Calculated properties

Formula & System & Method & Remark & Surface-normal component of the infrared intensity per cell [km/mol] \\
\hline
otherwise H-covered Si(110) & band of the Si-H stretch of SiH bonded to Ge (one mode per cell) at the reacting site after the step SiH3* → SiH* + H2(g) (at two bonded surface atoms (Ge-SiH3 and Ge-H)), 1.3 nm² cell & GGA-PBEsol & not checked against measurements; the product may have lower forms & 5.7 \\